Calculated properties

When an ordered alloy with cadmium at a site fraction x = 1/8 on the gallium sublattice of gallium arsenide (No. 216) (neutral Ga7CdAs8 cell of symmetry F-43m, in shear on (111) along [11-2], other stresses relaxed) is calculated with r2SCAN, the Cauchy shear stress τ under 42% shear deformation is 5.43 GPa and the Cauchy shear stress τ under 45.5% shear deformation is 5.27 GPa.
When an ordered alloy with antimony at a site fraction x = 1/8 on the nitrogen sublattice of aluminum nitride (No. 186) (wurtzite structure, neutral Al8N7Sb cell of symmetry P3m1, in shear on (10-10) along [-12-10], other stresses relaxed) is calculated with r2SCAN, the Cauchy shear stress τ under 19.2% shear deformation is 9.75 GPa and the Cauchy shear stress τ under 20.1% shear deformation is 9.69 GPa.
When V2AlC (P63/mmc) (MAX-phase structure, in shear on (0001) along [1-100], other stresses relaxed) is calculated with r2SCAN, the Cauchy shear stress τ under 1.4% shear deformation is 2.24 GPa, the Cauchy shear stress τ under 3.5% shear deformation is 5.50 GPa, the Cauchy shear stress τ under 7% shear deformation is 10.4 GPa, the Cauchy shear stress τ under 8.8% shear deformation is 12.3 GPa, the Cauchy shear stress τ under 10.5% shear deformation is 13.8 GPa and the Cauchy shear stress τ under 12.2% shear deformation is 14.5 GPa.
When cadmium sulphide (No. 216) (in shear on (111) along [11-2], other stresses relaxed) is calculated with r2SCAN, the Cauchy shear stress τ under 1.4% shear deformation is 0.16 GPa, the Cauchy shear stress τ under 3.5% shear deformation is 0.38 GPa, the Cauchy shear stress τ under 7% shear deformation is 0.71 GPa, the Cauchy shear stress τ under 10.5% shear deformation is 0.97 GPa, the Cauchy shear stress τ under 14% shear deformation is 1.19 GPa and the Cauchy shear stress τ under 17.5% shear deformation is 1.36 GPa.
We ran r2SCAN on Ni2Al3 (No. 164) (D513 structure, in shear on (0001) along [-12-10], other stresses relaxed) (remark: the indices depend on the axes' setting, which may be turned 180° about c from the usual one) and found that its Cauchy shear stress τ under 1.4% shear deformation is 1.45 GPa, its Cauchy shear stress τ under 3.5% shear deformation is 3.58 GPa, its Cauchy shear stress τ under 7% shear deformation is 6.99 GPa, its Cauchy shear stress τ under 10.5% shear deformation is 10.2 GPa, its Cauchy shear stress τ under 14% shear deformation is 13.1 GPa and its Cauchy shear stress τ under 17.5% shear deformation is 15.3 GPa.
We ran RPBE on equiatomic iron-cobalt (No. 221) (in shear on (110) along [1-11], other stresses relaxed) and found that its Cauchy shear stress τ under 21% shear deformation is 8.24 GPa.
When indium phosphide (No. 186) (wurtzite structure, in shear on (0001) along [1-100], other stresses relaxed) is calculated with r2SCAN, the Cauchy shear stress τ under 1.4% shear deformation is 0.39 GPa, the Cauchy shear stress τ under 3.5% shear deformation is 0.98 GPa, the Cauchy shear stress τ under 7% shear deformation is 1.93 GPa, the Cauchy shear stress τ under 10.5% shear deformation is 2.83 GPa, the Cauchy shear stress τ under 14% shear deformation is 3.63 GPa and the Cauchy shear stress τ under 17.5% shear deformation is 4.32 GPa.
When gallium antimonide (No. 216) (in shear on (110) along [001], other stresses relaxed) is calculated with RPBE, the Cauchy shear stress τ under 21% shear deformation is 6.18 GPa, the Cauchy shear stress τ under 24.5% shear deformation is 6.68 GPa, the Cauchy shear stress τ under 28% shear deformation is 6.94 GPa and the Cauchy shear stress τ under 31.5% shear deformation is 6.74 GPa.
When cobalt disilicide (No. 225) (fluorite-type structure, in shear on (110) along [1-10], other stresses relaxed) is calculated with PBEsol (remark: past the first instability in r2SCAN), the Cauchy shear stress τ under 42% shear deformation is 26.3 GPa, the Cauchy shear stress τ under 45.5% shear deformation is 27.7 GPa, the Cauchy shear stress τ under 49% shear deformation is 28.5 GPa, the Cauchy shear stress τ under 52.5% shear deformation is 28.1 GPa and the Cauchy shear stress τ under 56% shear deformation is 26.6 GPa.
When scandium nitride (No. 225) (in shear on (110) along [1-10], other stresses relaxed) is calculated with PBEsol (remark: past the first instability in r2SCAN), the Cauchy shear stress τ under 28% shear deformation is 23.8 GPa and the Cauchy shear stress τ under 31.5% shear deformation is 23.2 GPa.
We ran r2SCAN on tantalum disilicide (No. 180) (C40 structure, in shear on (0001) along [01-10], other stresses relaxed) and found that its Cauchy shear stress τ under 1.4% shear deformation is 2.11 GPa, its Cauchy shear stress τ under 3.5% shear deformation is 5.24 GPa, its Cauchy shear stress τ under 7% shear deformation is 10.3 GPa, its Cauchy shear stress τ under 10.5% shear deformation is 14.9 GPa, its Cauchy shear stress τ under 14% shear deformation is 18.8 GPa and its Cauchy shear stress τ under 17.5% shear deformation is 21.5 GPa.